Q: What does LDA give for SnMoS$_{4}$ in P$\bar{6}$m2, No. 187 ((0001) biaxial strain, ε$_{∥}$ = +2%, ε$_{⊥}$ = 0)?
A: The minimum optical phonon frequency ω$_{min}$ at the Γ point (imaginary modes negative) is -45.87 1/cm.